Simulation summary

free-standing (010) slab of antipolar orthorhombic (Pbca) Hf0.5Zr0.5O2 with 6 cation layers, indexing cell: 10.0 × 5.2 × 5.1 Å, cation order: alternating Hf/Zr planes, biaxial strain: +3%, adsorbates: none / one-shot HSE06 on r²SCAN+rVV10 orbitals and geometries (remark: not checked against measurements; it may have no barrier to the lower form; only metastable; the k-mesh can miss a band edge) / EA (higher-vacuum-level surface): 3.57 eV